DFT results

- Ni7PtSi8(11-2) surface (P-1, triclinic), spin polarisation off: r²SCAN+rVV10 surface formation energy 2.05 J/m²
- CaLa2Te4(100) surface (I-42d, tetragonal): the study of adsorption in HSE06 (starting from r²SCAN+rVV10's structures) (remark: at this coverage) E_ads(H) from HSE06 1.06 eV
- Ni3O4 (Cmmm, orthorhombic): DFT (r2SCAN) bulk modulus K 168 GPa
- ZnMn2Se4(210) surface (Fd-3m, cubic): DFT (r2SCAN) surface formation energy 0.50 J/m²
- AlSnO3 (P-31m, trigonal): DFT (r2SCAN) shear modulus of elasticity 50 GPa, E 131 GPa
- Gd3ScMo6O24 (P1, triclinic): DFT (r2SCAN) (remark: the magnetic order is undecided) max. atomic moment 6.88 Bohr magnetons, saturation magnetisation μ_0M_s 0.54 T, magnetic energy difference ΔE = E_other − E_FM (lowest-energy other order) 0.0 meV per magnetic atom
- BaSn3S4 (Cm, monoclinic): r²SCAN+rVV10 calculated direct band gap 1.48 eV
- CaRhBi (Pnma, orthorhombic): r²SCAN+rVV10 ρ 8.55 g/cm3, decomposition energy (negative if stable) 24 meV per atom, cohesive energy (E_coh) 4.18 eV per atom, total density of states (TDOS) at E_F 0.50 per eV per atom
- BaMnCuAs2 (P4/nmm, tetragonal): DFT (r2SCAN) volume 22.2 Å3/atom
- Fe4Ga13 (C2/m, monoclinic): DFT (r2SCAN) volume 14.8 Å3/atom
- CsCl-type ZrZn(110) surface: DFT (r2SCAN) r²SCAN adsorption energy E_ads of molecularly adsorbed H2 -0.43 eV
- Ag2ZnSnTe4 (I-4): an optimally tuned hybrid (PBE-based) tuned percentage of short-range HF exchange 30.6 %, spread Ω of the Wannier function used in the optimal tuning 3.14 Å²
- Cd2Si2BiP3 (C2, monoclinic): hybrid DFT (HSE06) calculated direct band gap 1.18 eV
- Ho3Pd8Bi4 (Fm-3m, cubic): DFT (r2SCAN) ρ 11.94 g/cm3, decomposition energy (negative if stable) 124 meV per atom, total density of states (TDOS) at E_F 0.56 per eV per atom
- K2MgZnF6(001) surface (P4/mmm, tetragonal): r²SCAN+rVV10 (remark: from the mean of two faces 1.3 eV apart) electron affinity E_ea calculated with a semilocal XC functional 0.60 eV, depth of the valence band maximum below the vacuum level in semilocal DFT 6.53 eV
- Al4GeC4 (P63mc, hexagonal): hybrid DFT (HSE06) calculated direct band gap 2.44 eV, calculated fundamental gap including spin–orbit effects 1.62 eV